Calculated properties

Compound, System, Theory, Calculated VBM–CBM gap [eV]
rocksalt HfC, "(111) in-plane biaxial strain of +3%, no out-of-plane cell relaxation", HSE, 0.00